cubic RbAg3Cl4 (rubidium silver chloride) (Pm-3m, cubic)
functional: GGA-PBEsol
D_calc: 4.878 g/cm^3
average nearest-neighbor distance: 2.862 angstrom
a: 5.724 angstrom
average distance d_avg from Rb to the 6 nearest atoms: 2.862 angstrom
average distance d_avg from Ag to the 6 nearest atoms: 2.862 angstrom

AuCu3-type LaPd3, -1.2% biaxial strain in the (001) plane
functional: GGA-PBEsol
D_calc: 10.75 g/cm^3
average nearest-neighbor distance: 2.900 angstrom
minimum first-shell coordination distance d_min of Pd: 2.900 angstrom
longest Pd bond length in the first coordination shell: 2.938 angstrom
(001) out-of-plane strain: 1.405 %

V2MoB6 (R-3m)
functional: GGA-PBEsol
D_calc: 6.040 g/cm^3
average nearest-neighbor distance: 1.924 angstrom
a: 5.221 angstrom
c: 9.178 angstrom
average distance d_avg from V to the 12 nearest atoms: 2.315 angstrom
average distance d_avg from Mo to the 12 nearest atoms: 2.321 angstrom

orthorhombic HfGe3O8 (Immm, orthorhombic)
functional: GGA-PBEsol
D_calc: 7.094 g/cm^3
average nearest-neighbor distance: 1.911 angstrom
a: 5.964 angstrom
lattice constant b: 6.345 angstrom
c: 6.487 angstrom
average distance d_avg from Ge to the 6 nearest atoms: 1.921 angstrom

tetragonal intermetallic NiIr3 (P4/mmm, tetragonal)
functional: GGA-PBEsol
D_calc: 20.01 g/cm^3
average nearest-neighbor distance: 2.606 angstrom
a: 2.692 angstrom
c: 7.274 angstrom
mean bond length between the Ir site and its 12 nearest neighbours: 2.665 angstrom

fluorite-type PtGa2 (Fm-3m, cubic), -1% biaxial strain in the (110) plane
functional: GGA-PBEsol
D_calc: 10.80 g/cm^3
average nearest-neighbor distance: 2.551 angstrom
minimum first-shell coordination distance d_min of Ga: 2.551 angstrom
longest Ga bond length in the first coordination shell: 2.563 angstrom

chalcopyrite zinc tin arsenide
functional: GGA-PBEsol
D_calc: 5.525 g/cm^3
average nearest-neighbor distance: 2.495 angstrom
a: 5.846 angstrom
c: 11.75 angstrom
mean bond length between the Sn site and its 4 nearest neighbours: 2.625 angstrom
measured: density 5.53 g/cm³ (298 K, pycnometry), a = 5.851, c = 11.704 Å (chalcopyrite, 298 K)

tetragonal WTaGe2Si2 (P4/mmm, tetragonal)
functional: GGA-PBEsol
D_calc: 10.75 g/cm^3
average nearest-neighbor distance: 2.646 angstrom
a: 3.272 angstrom
c: 8.164 angstrom
mean bond length between the Ta site and its 10 nearest neighbours: 2.723 angstrom

TlCu2Se2 (I4/mmm)
functional: GGA-PBEsol
D_calc: 8.040 g/cm^3
average nearest-neighbor distance: 2.618 angstrom
a: 3.782 angstrom
c: 14.13 angstrom
mean bond length between the Tl site and its 8 nearest neighbours: 3.336 angstrom
measured: a = 3.857, c = 14.038 Å

hexagonal titanium dicarbide (P6/mmm, hexagonal)
functional: GGA-PBEsol
D_calc: 5.169 g/cm^3
average nearest-neighbor distance: 1.835 angstrom
a: 2.662 angstrom
c: 3.763 angstrom
mean bond length between the C site and its 3 nearest neighbours: 1.537 angstrom

rock-salt titanium monoboride
functional: GGA-PBEsol
D_calc: 4.305 g/cm^3
average nearest-neighbor distance: 2.245 angstrom
a: 4.490 angstrom
mean bond length between the B site and its 6 nearest neighbours: 2.245 angstrom
measured: TiB (Pnma): density 4.52 g/cm³

hexagonal silver(I) oxide (P-3m1, trigonal)
functional: GGA-PBEsol
D_calc: 9.364 g/cm^3
average nearest-neighbor distance: 2.296 angstrom
a: 3.089 angstrom
c: 4.974 angstrom
mean bond length between the Ag site and its 3 nearest neighbours: 2.296 angstrom
measured: a = 3.072, c = 4.941 Å (CdI2 type, phase obtained at high temperature and pressure); Ag2O (cubic, Pn-3m): density 7.22 g/cm³ (298 K)

tetragonal intermetallic Ti2Li (I4/mmm, tetragonal)
functional: GGA-PBEsol
D_calc: 3.200 g/cm^3
average nearest-neighbor distance: 2.731 angstrom
a: 2.755 angstrom
c: 14.04 angstrom
mean bond length between the Li site and its 8 nearest neighbours: 2.986 angstrom